Compound, Symmetry, System, Functional, Reaction energy for hydrolysis to NH₃ [eV per H₂O]
Ti₃CaN₄, "R3̄m, no. 166", anion: N, r²SCAN, -2.12